First-principles data

| Formula | Symmetry | Case | Functional | Result | experiment |
|---|---|---|---|---|---|
| CrNdB₄ | Pbam, No. 55 | - | PBE | lattice parameter a 6.041 Å; length of lattice vector b 11.68 Å; unit cell dimension c 3.546 Å | - |
| In3Ga3WO12 | R3 | -2% biaxial strain in the (0001) plane | PBE | lattice parameter a 9.281 Å; unit cell dimension c 8.846 Å; crystallographic density D_x 7.016 g/cm³; mean nearest-neighbour distance 1.951 Å; shortest In–neighbor distance in the first coordination shell 2.113 Å; maximum distance from In to its first-shell neighbors 2.628 Å | - |
| LaRbAsCl | R3m, No. 160 | (0001)-plane biaxial strain: -1% | PBEsol | lattice parameter a 4.387 Å; unit cell dimension c 23.33 Å; crystallographic density D_x 4.288 g/cm³; mean nearest-neighbour distance 3.076 Å; shortest As–neighbor distance in the first coordination shell 2.880 Å; maximum distance from As to its first-shell neighbors 2.880 Å | - |
| Sn₃Ag₂Au₃Pt₄ | P3̄m1, No. 164 | - | PBEsol | lattice parameter a 4.586 Å; unit cell dimension c 11.46 Å; crystallographic density D_x 15.45 g/cm³; mean nearest-neighbour distance 2.753 Å; shortest Au–neighbor distance in the first coordination shell 2.742 Å; maximum distance from Au to its first-shell neighbors 3.305 Å | - |
| ZrHf₂C₃ | Cmcm, No. 63 | (001)-plane biaxial strain: -2.4% | PBE | lattice parameter a 4.560 Å; length of lattice vector b 13.68 Å; unit cell dimension c 4.720 Å; crystallographic density D_x 10.92 g/cm³; mean nearest-neighbour distance 2.275 Å; shortest C–neighbor distance in the first coordination shell 2.272 Å | - |
| TiZrHf₂N₄ | Cmmm, No. 65 | 8 GPa | PBEsol | lattice parameter a 6.225 Å; length of lattice vector b 8.806 Å; unit cell dimension c 3.119 Å; crystallographic density D_x 10.72 g/cm³; mean nearest-neighbour distance 2.176 Å; shortest N–neighbor distance in the first coordination shell 2.148 Å | - |
| zinc selenide | - | (111)-plane biaxial strain: +2% | PBE | lattice parameter a 5.791 Å; crystallographic density D_x 4.940 g/cm³; mean nearest-neighbour distance 2.486 Å; shortest Zn–neighbor distance in the first coordination shell 2.486 Å; maximum distance from Zn to its first-shell neighbors 2.515 Å; relative change in the (111) interplanar spacing -1.183 % | unstrained ZnSe (F-43m): a = 5.669 Å (300 K); unstrained ZnSe (cubic, F-43m): density = 5.26 g/cm³ |
| Zr₂GeSiO₈ | I4̄, No. 82 | - | PBEsol | lattice parameter a 4.799 Å; unit cell dimension c 10.50 Å; crystallographic density D_x 5.650 g/cm³; mean nearest-neighbour distance 1.787 Å; shortest O–neighbor distance in the first coordination shell 1.663 Å; maximum distance from O to its first-shell neighbors 1.770 Å | - |